First-principles data

1. β-Al0.25In0.25Ga1.5O3/β-Al0.5In0.25Ga1.25O3 interface, coherently strained to (001)-oriented β-Al0.25In0.25Ga1.5O3: a dielectric-dependent hybrid with spin–orbit coupling conduction band offset (β-Al0.5In0.25Ga1.25O3 relative to β-Al0.25In0.25Ga1.5O3) 0.174 eV, computed energy gap of β-Al0.25In0.25Ga1.5O3 4.93 eV, computed energy gap of β-Al0.5In0.25Ga1.25O3 5.04 eV
2. Hg0.125Mg0.875S/GaAs0.1875P0.4375Sb0.375 on GaAs(110): HSE06 with spin–orbit coupling (remark: this method failed a lab check: barrier for electrons) conduction band offset (GaAs0.1875P0.4375Sb0.375 relative to Hg0.125Mg0.875S) 0.202 eV
3. AlAs/GaAs interface, coherently strained to (001)-oriented In0.125Al0.875As: HSE06 with spin–orbit coupling conduction band offset (GaAs relative to AlAs) -0.174 eV, valence band offset (AlAs relative to GaAs) -0.601 eV, computed energy gap of AlAs 1.91 eV, computed energy gap of GaAs 1.14 eV [measured: the interface of GaAs with AlAs: conduction band offset 0.29 eV (AlAs's edge is the higher, 300 K), valence band offset 0.55 eV (in size)]
4. β-Al0.25In0.5Ga1.25O3/β-Al0.5In0.25Ga1.25O3 interface, coherently strained to (010)-oriented β-Al0.5In0.25Ga1.25O3: a dielectric-dependent hybrid with spin–orbit coupling conduction band offset (β-Al0.5In0.25Ga1.25O3 relative to β-Al0.25In0.5Ga1.25O3) 0.507 eV, computed energy gap of β-Al0.25In0.5Ga1.25O3 4.58 eV, computed energy gap of β-Al0.5In0.25Ga1.25O3 5.13 eV
5. SrZr0.25Sn0.75O3/Ba0.5Pb0.5TiO3 on Ba0.5Pb0.5TiO3(001): a dielectric-dependent hybrid with spin–orbit coupling (remark: this method failed a lab check: barrier for electrons) conduction band offset (Ba0.5Pb0.5TiO3 relative to SrZr0.25Sn0.75O3) -1.54 eV
6. SrHfO3/SrZrO3 interface, coherently strained to (001)-oriented BaSn0.5Ti0.5O3: a dielectric-dependent hybrid with spin–orbit coupling (remark: this method failed a lab check: barrier for electrons) conduction band offset (SrZrO3 relative to SrHfO3) -0.530 eV
7. InP/InSb0.375P0.625 interface, coherently strained to (001)-oriented InAs0.625P0.375: HSE06 with spin–orbit coupling conduction band offset (InSb0.375P0.625 relative to InP) -0.0116 eV, valence band offset (InP relative to InSb0.375P0.625) -0.613 eV, computed energy gap of InP 1.15 eV, computed energy gap of InSb0.375P0.625 0.526 eV
8. Ga0.5In0.5P/In0.0625Al0.6875Ga0.25P interface, coherently strained to (001)-oriented GaAs: HSE06 with spin–orbit coupling conduction band offset (In0.0625Al0.6875Ga0.25P relative to Ga0.5In0.5P) -0.295 eV, valence band offset (Ga0.5In0.5P relative to In0.0625Al0.6875Ga0.25P) 0.238 eV, computed energy gap of Ga0.5In0.5P 1.94 eV, computed energy gap of In0.0625Al0.6875Ga0.25P 1.88 eV
9. SrSn0.25Zr0.75O3/BaZrO3 interface, coherently strained to (001)-oriented SrSn0.25Zr0.75O3: a dielectric-dependent hybrid with spin–orbit coupling (remark: this method failed a lab check: barrier for electrons) conduction band offset (BaZrO3 relative to SrSn0.25Zr0.75O3) -0.782 eV
10. Ga0.9375Al0.0625N/Ga0.875In0.125N interface, coherently strained to (0001)-oriented GaN: HSE06 with spin–orbit coupling conduction band offset (Ga0.875In0.125N relative to Ga0.9375Al0.0625N) -0.409 eV, computed energy gap of Ga0.9375Al0.0625N 3.35 eV, computed energy gap of Ga0.875In0.125N 2.75 eV
11. Ge0.4375Si0.5625/Sn0.09375Si0.90625 interface, coherently strained to (110)-oriented Sn0.09375Si0.90625: HSE06 with spin–orbit coupling conduction band offset (Sn0.09375Si0.90625 relative to Ge0.4375Si0.5625) -0.215 eV, valence band offset (Ge0.4375Si0.5625 relative to Sn0.09375Si0.90625) 0.0693 eV, computed energy gap of Ge0.4375Si0.5625 1.01 eV
12. Al0.5625Ga0.4375Sb/In0.1875Ga0.8125Sb on InAs(001): HSE06 with spin–orbit coupling conduction band offset (In0.1875Ga0.8125Sb relative to Al0.5625Ga0.4375Sb) -0.469 eV, valence band offset (Al0.5625Ga0.4375Sb relative to In0.1875Ga0.8125Sb) -0.316 eV, computed energy gap of Al0.5625Ga0.4375Sb 1.22 eV, computed energy gap of In0.1875Ga0.8125Sb 0.439 eV
13. In0.25Al0.125Ga0.625As/Al0.375Ga0.625As0.75Sb0.25 interface, coherently strained to (001)-oriented GaAs: HSE06 with spin–orbit coupling conduction band offset (Al0.375Ga0.625As0.75Sb0.25 relative to In0.25Al0.125Ga0.625As) 0.449 eV, valence band offset (In0.25Al0.125Ga0.625As relative to Al0.375Ga0.625As0.75Sb0.25) -0.192 eV, computed energy gap of In0.25Al0.125Ga0.625As 1.16 eV, computed energy gap of Al0.375Ga0.625As0.75Sb0.25 1.41 eV
14. GaSb/In0.3125Al0.1875Ga0.5As0.75Sb0.25 on GaSb(001): HSE06 with spin–orbit coupling conduction band offset (In0.3125Al0.1875Ga0.5As0.75Sb0.25 relative to GaSb) -0.495 eV, valence band offset (GaSb relative to In0.3125Al0.1875Ga0.5As0.75Sb0.25) 0.281 eV, computed energy gap of GaSb 0.589 eV, computed energy gap of In0.3125Al0.1875Ga0.5As0.75Sb0.25 0.375 eV
15. In0.4375Al0.25Ga0.3125As0.5P0.5/In0.4375Al0.5625As0.8125P0.1875 interface, coherently strained to (001)-oriented InP: HSE06 with spin–orbit coupling conduction band offset (In0.4375Al0.5625As0.8125P0.1875 relative to In0.4375Al0.25Ga0.3125As0.5P0.5) 0.185 eV, valence band offset (In0.4375Al0.25Ga0.3125As0.5P0.5 relative to In0.4375Al0.5625As0.8125P0.1875) 0.0788 eV, computed energy gap of In0.4375Al0.25Ga0.3125As0.5P0.5 1.37 eV, computed energy gap of In0.4375Al0.5625As0.8125P0.1875 1.63 eV
16. LaLu0.25Al0.75O3/Sr0.5Pb0.5Sn0.75Ge0.25O3 interface, coherently strained to (001)-oriented SrTiO3: a dielectric-dependent hybrid with spin–orbit coupling (remark: this method failed a lab check: barrier for electrons) conduction band offset (Sr0.5Pb0.5Sn0.75Ge0.25O3 relative to LaLu0.25Al0.75O3) -2.87 eV